formula	symmetry	system	method	calculated VBM–CBM gap [eV]	measured
Pd$_6$SiC$_2$	No. 174	-	HSE	0.00	-
MgB$_2$Se$_4$	No. 87	on the lattice of MgB2S4	TASK	1.65	-
CaCoSb2	P4/nmm	at 2 GPa	HSE	0.00	-
HfTa	No. 221	-	HSEsol	0.00	-
Li2YScSe4	P2/m	-	PBE0	2.80	-
α-gallia	-	-	SCAN	3.32	band gap 5.1 eV (α, corundum)
A15 trimolybdenum silicide	No. 223	-1.5% uniaxial strain along [001]	optB88-vdW	0.00	unstrained Mo3Si (Pm-3n): band gap 0 eV (a metal, no gap)
Ag$_2$MoBr$_6$	No. 148	+1% uniaxial strain along [11-20], other dimensions held	r²SCAN+rVV10	0.00	-
Pb3HgS4	Pmm2	-	HSEsol	0.21	-
Cd$_5$Hg$_3$Se$_6$Te$_2$	No. 160	+1.5% uniaxial strain along [1-100]	r²SCAN	0.00	-
KCuBi$_2$O$_2$Se$_2$	No. 115	-	sX-LDA	1.32	-
La$_8$Sb$_3$As$_2$S$_3$	No. 12	+1% uniaxial strain along [001]	r²SCAN	0.00	-